Hf$_2$S$_2$SeTe in P1, substitutional P impurity at the S site (site 2 of 4), 1 in 8 by LDA (remark: doubtful: it includes the strain energy of another functional's geometry) => ΔE$_{sub}$ 2.3 eV